Computed values

HfO$_2$(001) (monoclinic, fluorinated, bridging F: 7.6 nm⁻²), surface O atom (bonded to 2 Hf, and to Zn of the adsorbate; 0.3 Å below the adsorbate-free surface's top heavy atom) beside intact adsorbed ZnEt2, coverage 0.95 per nm²; r²SCAN on r²SCAN+rVV10 geometries (remark: one of several forms of this termination; the surface is metastable, as it has a lower form); O Bader charge (ground state): -1.23 e; O Bader charge (core-hole state, incl. hole charge): -0.76 e
monoclinic ZrO2 (space group P21/c), Ge on Zr's site next to Si on Zr's site, charge 0; r²SCAN; q$_{Bader}$(O) for one atom 2.9 Å from the defect center (higher of 2 distinct values at this distance): -1.34 e; Bader effective charge of an individual O atom at a distance of 3.2 Å from the defect center: -1.30 e; net Bader charge of one oxygen atom located 3.5 Å from the center of the defect, for the lower-valued of 2 kinds of site there: -1.48 e; q$_{Bader}$(O) for one atom 3.5 Å from the defect center (higher of 2 distinct values at this distance): -1.29 e; Bader effective charge of an individual O atom at a distance of 3.7 Å from the defect center: -1.32 e; Bader effective charge of an individual Zr atom at a distance of 4.1 Å from the defect center: 2.66 e
HfSiO4 (space group I41/amd), La on Hf's site next to P on Si's site, charge 0, atom: O with 1 P at 1.53 Å, 1 Hf at 2.24 Å and 1 La at 2.51 Å, 1.5 Å from the defect; r²SCAN; net Bader charge on O in the ground state: -1.50 e; defect-induced change in the Bader charge on oxygen: -0.02 e
amorphous SiO$_2$ with 4.1 OH groups/nm², surface O atom (bonded to Si, and to Zr of the adsorbate; 0.4 Å below the adsorbate-free surface's top heavy atom; one of 2 alike) beside the adsorbed product of the step O-H* + O-Zr(NEtMe)3* → (O)2Zr(NEtMe)2* + HNEtMe (earlier: Zr(NEtMe)4 binds at O-H and loses NEtMe as HNEtMe), coverage 0.69 per nm²; r²SCAN on r²SCAN+rVV10 geometries (remark: one small patch, and a learned potential made the glass; the surface is metastable, as it has a lower form; the product may have lower forms); O Bader charge (ground state): -1.49 e; O Bader charge (core-hole state, incl. hole charge): -0.85 e; range (max − min) of O 1s shifts over like atoms in the initial-state approximation: 0.34 eV
clean Si$_{0.5}$Ge$_{0.5}$(100)-p(2×2) with buckled dimers, O atom (bonded to C, and to Si of the surface) of intact adsorbed HCOOH, coverage 0.82 per nm²; r²SCAN on r²SCAN+rVV10 geometries (remark: one random arrangement of the alloy); O Bader charge (ground state): -1.35 e
clean C54-TiSi$_2$(001), O atom (bonded to C, and to Ti of the surface) of intact adsorbed COS, coverage 0.64 per nm²; r²SCAN on r²SCAN+rVV10 geometries (remark: the thin slab distorts; the surface is metastable, as it has a lower form; partly dissociated, with a bond stretched by over 18%); O Bader charge (ground state): -1.16 e; O Bader charge (core-hole state, incl. hole charge): -0.74 e; change in adsorbate Bader electron population from the ground state to the core-hole state (overestimates electron transfer): 0.75
HfZrO4 (space group Pc), Sc on Hf's site next to W on Hf's site, polar orthorhombic phase, Hf and Zr in alternate (001) planes, charge +1, atom: O with 1 W at 1.81 Å, 1 Zr at 2.36 Å and 1 Sc at 2.38 Å, 1.8 Å from the defect; r²SCAN; net Bader charge on O in the ground state: -1.11 e; defect-induced change in the Bader charge on oxygen: 0.21 e
hydroxylated (0001) slab of hexagonal La$_2$O$_3$ (OH coverage: 10.0 nm⁻²), O atom (bonded to C, and to La of the surface; accepting an H bond from O) of intact adsorbed acetylacetone (enol), coverage 0.83 per nm²; r²SCAN on r²SCAN+rVV10 geometries (remark: one of several forms of this termination; the surface is metastable, as it has a lower form; at best metastable, as a reacted form is lower; a bond of the surface opens); O Bader charge (ground state): -1.29 e